First-principles data

film of C2/m tantalum diarsenide (20-1) on P6_3/mmc copper aluminum oxide (10-10)
functional: r²SCAN+rVV10
shortest interatomic distance across the interface: 2.05 Å
interfacial dipole: 1.08 eV

Immm Nb3B4(101) on Ia-3 Lu2O3(110)
functional: r²SCAN+rVV10
shortest interatomic distance across the interface: 1.97 Å
interfacial dipole: 1.78 eV

P-3m1 TiTe2(0001) on R3m RbIO3(11-20)
functional: r²SCAN+rVV10
shortest interatomic distance across the interface: 3.08 Å
interfacial dipole: 0.05 eV

film of Pm-3m nickel monoaluminide (110) on Im-3 iridium triarsenide (110)
functional: r²SCAN+rVV10
shortest interatomic distance across the interface: 2.30 Å
interfacial dipole: 0.22 eV

Fm-3m YP(100) on P21/c SrNb2O6(011)
functional: r²SCAN+rVV10
shortest interatomic distance across the interface: 2.27 Å
interfacial dipole: 1.40 eV

film of P6_3/mmc PtSb(10-10) on Fm-3m lithium iodide (100)
functional: r²SCAN+rVV10
shortest interatomic distance across the interface: 3.19 Å
interfacial dipole: 0.12 eV

film of P4_2/mnm tantalum dioxide (110) on P6_3/mmc manganese telluride (0001)
functional: r²SCAN+rVV10
shortest interatomic distance across the interface: 2.07 Å
interfacial dipole: -0.43 eV

film of I4/mcm Ir3Si(001) on P6_3/mmc boron nitride (0001)
functional: r²SCAN+rVV10
shortest interatomic distance across the interface: 3.06 Å
interfacial dipole: 1.04 eV

film of P-3m1 nickel ditelluride (0001) on Fd-3m carbon(111)
functional: r²SCAN+rVV10
shortest interatomic distance across the interface: 2.26 Å

film of P-3m1 tantalum hemicarbide (0001) on P-31m barium antimonate (10-11)
functional: r²SCAN+rVV10
shortest interatomic distance across the interface: 2.03 Å
interfacial dipole: 0.46 eV

P63/mcm Sc5Si3(0001) on P63/mmc InSe(0001)
functional: r²SCAN+rVV10
shortest interatomic distance across the interface: 2.57 Å
interfacial dipole: -2.74 eV

Fm-3m Pb(110) on Pna21 ZnSiN2(010)
functional: r²SCAN+rVV10
shortest interatomic distance across the interface: 2.35 Å
interfacial dipole: -1.05 eV